{"formula": "SrFe4O7", "sg": "P-31c", "case": "couplings: orders-hse06, transition: Néel, kelvin: 300", "xc": "HSE06 fit to orders, Monte Carlo", "remark": "classical, and 1040 K with the quantum factor", "Néel temperature from HSE06 energy mapping [K]": 745}